DFT results

1. ScInAl in P-6m2, (11-20) surface, 11.6 Å film: PBEsol surface energy 1.02 J/m2
2. lanthanum yttrium tin oxide (La₂Y₄Sn₃O₂) in #139, (101) facet, 13.7 Å slab: MS1 (remark: doubtful: it includes the strain energy of another functional's geometry) surface energy 0.94 J/m2